{"compound": "tetragonal Au1 Ga1 Hg2 Te4", "space_group": "I-42m", "method": "PET-OMat-S (machine-learned potential)", "bulk modulus [GPa]": 37}
{"compound": "triclinic As1 Be1 P1 Rb4", "space_group": "P1", "method": "PET-MAD-S 1.6 (machine-learned potential)", "bulk modulus [GPa]": 17}
{"compound": "orthorhombic Al1 In3 N1 P3", "space_group": "Amm2", "method": "PBEsol", "bulk modulus [GPa]": 77}
{"compound": "trigonal F6 Ir1 Zn1", "space_group": "P-31c", "method": "SevenNet-0 (machine-learned potential)", "bulk modulus [GPa]": 30}
{"compound": "hexagonal Al3 Hf2 Ru1", "space_group": "P63/mmc", "method": "MACE-MPA-0 (machine-learned potential)", "bulk modulus [GPa]": 145}
{"compound": "tetragonal Ag1 Co3 Ni4", "space_group": "P4/mmm", "method": "MACE-MPA-0 (machine-learned potential)", "bulk modulus [GPa]": 185}
{"compound": "ScGaB2O6", "space_group": "R-3", "method": "PBEsol", "bulk modulus [GPa]": 186}
{"compound": "orthorhombic As3 In5 S3", "space_group": "Pmm2", "method": "PET-MAD-S 1.6 (machine-learned potential)", "bulk modulus [GPa]": 34}
{"compound": "cubic Ni1 Zr3", "space_group": "Pm-3n", "method": "MACE-MPA-0 (machine-learned potential)", "bulk modulus [GPa]": 99}
{"compound": "Mg3GeO", "space_group": "Pm-3m", "method": "PBEsol", "bulk modulus [GPa]": 80}
{"compound": "Al8Sn", "space_group": "I4/mmm", "method": "r2SCAN", "bulk modulus [GPa]": 81}
{"compound": "Lu2GeSe", "space_group": "R-3m", "system": "on the lattice of Lu2SiSe", "method": "HSE06", "bulk modulus [GPa]": 74}
{"compound": "orthorhombic Al3 As4 In2 Sb1", "space_group": "Imm2", "method": "PBEsol", "bulk modulus [GPa]": 61}
{"compound": "tetragonal As1 Pa1 Te1", "space_group": "P4/nmm", "method": "SevenNet-l3i5 (machine-learned potential)", "bulk modulus [GPa]": 70}
{"compound": "YZn4In", "space_group": "Cmmm", "method": "PET-OMat-S (machine-learned potential)", "bulk modulus [GPa]": 70}
{"compound": "Ag5Ge", "space_group": "C2/m", "method": "PET-MAD-S 1.6 (machine-learned potential)", "bulk modulus [GPa]": 86}